1. monoclinic CrVI6 (C2/c): r2SCAN + SOC magnetic anisotropy constant 0.26 MJ/m³, magnetic anisotropy energy 0.23 meV per magnetic atom, magnetic anisotropy field 3.2 T, magnetic hardness parameter 2.76, bound on the energy product 9 kJ/m³
2. rhombohedral Zn2GaV3O8 (R-3): r2SCAN + SOC magnetic anisotropy constant -0.11 MJ/m³, magnetic anisotropy energy -0.034 meV per magnetic atom
3. tetragonal SrVRh2 (P4/mmm): r2SCAN + SOC magnetic anisotropy constant 0.011 MJ/m³, magnetic anisotropy energy 0.0050 meV per magnetic atom
4. rhombohedral MgNi9In2 (R-3m): r2SCAN + SOC magnetic anisotropy constant -0.31 MJ/m³, magnetic anisotropy energy -0.038 meV per magnetic atom
5. hexagonal V2Ni3Si (P63/mmc): r2SCAN + SOC magnetic anisotropy constant -0.088 MJ/m³, magnetic anisotropy energy -0.019 meV per magnetic atom
6. NbCoAu (Cmcm): r2SCAN + SOC magnetic anisotropy constant 0.17 MJ/m³, magnetic anisotropy energy 0.049 meV per magnetic atom
7. rhombohedral RbOsCl6 (R-3m): r2SCAN + SOC magnetic anisotropy constant 2.24 MJ/m³, magnetic anisotropy energy 3.0 meV per magnetic atom
8. tetragonal Co8Ge (I4/mmm): r2SCAN + SOC magnetic anisotropy constant -0.39 MJ/m³, magnetic anisotropy energy -0.031 meV per magnetic atom
9. V2CSe2 (R-3m): r2SCAN + SOC magnetic anisotropy constant 0.055 MJ/m³, magnetic anisotropy energy 0.013 meV per magnetic atom
10. tetragonal Ti3Mn4Ga (P4/mmm): r2SCAN + SOC magnetic anisotropy constant -0.49 MJ/m³, magnetic anisotropy energy -0.089 meV per magnetic atom
11. VPd9Zn2 (P4/mmm): r2SCAN + SOC magnetic anisotropy constant -0.024 MJ/m³, magnetic anisotropy energy -0.026 meV per magnetic atom
12. monoclinic Cr3NiAs4 (P2/m): r2SCAN + SOC magnetic anisotropy constant 0.078 MJ/m³, magnetic anisotropy energy 0.016 meV per magnetic atom
13. rhombohedral MgCrV3S8 (R3m): r2SCAN + SOC magnetic anisotropy constant -0.057 MJ/m³, magnetic anisotropy energy -0.021 meV per magnetic atom
14. monoclinic Cr3Se4: r2SCAN + SOC magnetic anisotropy constant 0.12 MJ/m³, magnetic anisotropy energy 0.035 meV per magnetic atom, magnetic anisotropy field 0.36 T
15. tetragonal Fe2CuAl (I4/mmm): r2SCAN + SOC magnetic anisotropy constant 0.33 MJ/m³, magnetic anisotropy energy 0.050 meV per magnetic atom, magnetic anisotropy field 0.68 T, magnetic hardness parameter 0.53, bound on the energy product 292 kJ/m³
16. monoclinic V2SeS3 (Pm): r2SCAN + SOC magnetic anisotropy constant 0.26 MJ/m³, magnetic anisotropy energy 0.089 meV per magnetic atom, magnetic anisotropy field 3.0 T, magnetic hardness parameter 2.62, bound on the energy product 9 kJ/m³
17. orthorhombic Ti6Co5Rh (Immm): r2SCAN + SOC magnetic anisotropy constant 0.0094 MJ/m³, magnetic anisotropy energy 0.0019 meV per magnetic atom
18. FeCo3 (P4/mmm): r2SCAN + SOC magnetic anisotropy constant -0.53 MJ/m³, magnetic anisotropy energy -0.037 meV per magnetic atom
19. orthorhombic NbCoNi (Cmcm): r2SCAN + SOC magnetic anisotropy constant 0.38 MJ/m³, magnetic anisotropy energy 0.092 meV per magnetic atom
20. tetragonal ZrFeRhSi2 (I-4m2): r2SCAN + SOC magnetic anisotropy constant 0.54 MJ/m³
21. monoclinic TlCrBr4 (C2/c): r2SCAN + SOC magnetic anisotropy constant 0.10 MJ/m³, magnetic anisotropy energy 0.12 meV per magnetic atom
22. hexagonal Co13Rh3 (P-6m2): r2SCAN + SOC magnetic anisotropy constant -0.44 MJ/m³, magnetic anisotropy energy -0.039 meV per magnetic atom
23. tetragonal NbCo5Ga4 (P4/mmm): r2SCAN + SOC magnetic anisotropy constant 0.24 MJ/m³, magnetic anisotropy energy 0.036 meV per magnetic atom
24. tetragonal CoPdPtAu (P4mm): r2SCAN + SOC magnetic anisotropy constant 0.63 MJ/m³, magnetic anisotropy energy 0.24 meV per magnetic atom